Simulation summary

[r2SCAN molecular dynamics] clean Cu(100), recoil ejection of Cu from the surface, cell 1.01 nm², 0 K, top Cu atom (the highest in the slab, 8 Cu-Cu bonds to the surface) recoiling with 8.799 eV at 50° from the outward normal, azimuth random and open, single trajectory (remark: may be off, as the trajectory didn't conserve energy well): E_⊥(Cu) at t = 128.06 fs = 0.83 eV, E_⊥(Cu) at t = 164.03 fs = 0.51 eV